Task: estimate the HSE result for a (001)-oriented surface of Y4Ga2N (space group I4/mmm) (thickness t = 14.8 Å) (remark: doubtful: it includes the strain energy of another functional's geometry).
Answer: surface energy 0.73 J m⁻²